Simulation summary

According to mBEEF, SrAuAl2Ge [I4mm] (at 1.5 GPa) has a volume of 20.4 Å³ per atom.